{"formula": "Si(100)-(2×1), with one Br on each dimer atom", "case": "one impact of a neutral 25 eV Xe atom, incident along the normal, on a line that passes 0.93 Å from Br 2.1 Å above the top and 0.70 Å from Si at the top, slab at 0 K, depths below the host's highest atom, negative above it", "xc": "r²SCAN molecular dynamics", "remark": "one trajectory, not a mean", "kinetic energy of the slab (at 1.3 fs) [eV]": 0.00, "kinetic energy of the slab (at 11.6 fs) [eV]": 0.00, "kinetic energy of the slab (at 22.3 fs) [eV]": 0.01, "kinetic energy of the slab (at 33.3 fs) [eV]": 0.15, "kinetic energy of the slab (at 45.7 fs) [eV]": 3.10, "kinetic energy of the slab (at 48.7 fs) [eV]": 4.96}
{"formula": "bare monoclinic HfO2(001) in a rearranged form", "case": "one impact of a neutral 25 eV Ar atom, θ_i = 0°, b = 1.65 Å from O at −0.1 Å and 1.17 Å from O at −1.7 Å relative to the top, T_slab = 0 K, depth positive below the host's top atom and negative above", "xc": "r²SCAN molecular dynamics", "remark": "the total energy wasn't well conserved; one trajectory, not a mean", "kinetic energy of the slab (at 1.2 fs) [eV]": 0.00, "kinetic energy of the slab (at 7.1 fs) [eV]": 0.00, "kinetic energy of the slab (at 13 fs) [eV]": 0.02, "kinetic energy of the slab (at 19 fs) [eV]": 0.31, "kinetic energy of the slab (at 25.2 fs) [eV]": 1.64, "kinetic energy of the slab (at 31.8 fs) [eV]": 3.27}
{"formula": "rearranged form of bare β-Si3N4(0001)", "case": "one impact of a neutral 25 eV Ar atom, incident along the normal, aimed at a point 0.1 Å from the middle of the widest gap between the top atoms, on a line that passes 0.24 Å from N 1.7 Å below the top and 1.54 Å from Si 1.9 Å below the top, slab at 0 K, depths below the host's highest atom, negative above it", "xc": "r²SCAN molecular dynamics", "remark": "one trajectory, not a mean", "kinetic energy of the slab (at 243.5 fs) [eV]": 3.80}
{"formula": "single-silanol α-cristobalite SiO2(101) (4.9 nm⁻²) dosed with 2.5 nm⁻² HF", "case": "one impact of a neutral 25 eV Ar atom, θ = 0° from the surface normal, impact parameter b = 1.30 Å (O, depth 1.1 Å) and 0.26 Å (Si, depth 2.1 Å), T_slab = 0 K, depth = 0 at the topmost host atom, negative above", "xc": "r²SCAN molecular dynamics", "remark": "one trajectory, not a mean", "kinetic energy of the slab (at 38.7 fs) [eV]": 4.21, "kinetic energy of the slab (at 44.7 fs) [eV]": 8.38, "kinetic energy of the slab (at 80.7 fs) [eV]": 8.54, "kinetic energy of the slab (at 101.7 fs) [eV]": 9.75, "kinetic energy of the slab (at 121.2 fs) [eV]": 9.06, "kinetic energy of the slab (at 160.2 fs) [eV]": 6.14}